1. loss of one H atom from adsorbed N₂H₄ to the Rh(111) surface, leaving NH₂NH* and H*, at a PF₃ precoverage of 3.0 per nm², surface cell area 1.01 nm²: harmonic transition-state theory on optB88-vdW//rev-vdW-DF2 (remark: the same calculation in rev-vdW-DF2 missed its lab check on clean surfaces' barriers; any barrier to entering the layer is left out) log10 γ (reaction probability per gas-phase collision with the surface, no blocking by the layer, 300 °C) 0.0
2. (CH₃)₃CNH₂(ad) → CH₃C(CH₂)(CH₃)NH₂(ad) + H(ad) on Cp/Ru(0001) (Cp precoverage 1.9 × 10¹⁴ cm⁻²), surface cell area 1.59 nm²: harmonic transition-state theory on RPBE//rev-vdW-DF2 (remark: any barrier to entering the layer is left out; may be too fast, as any rise to the separated fragments isn't counted) log10 γ (reaction probability per gas-phase collision with the surface, no blocking by the layer, 300 °C) -14.6